Computed values

- aqueous [Sb(C6H5O7)(OH)3]⁻, octahedral, singlet, ligand bound by 1 alcohol O and 2 carboxyl O, protonated at carboxyl O; ligand, in any protonation state: citrate: ωB97M-V/SMD//B3LYP-D4 with no outer waters q_IAO(Sb) 2.40 e, intrinsic atomic orbital (IAO) charge of the citrato ligand -1.89 e, average IAO charge per hydroxide ligand -0.50 e, highest IAO charge on any H atom 0.411 e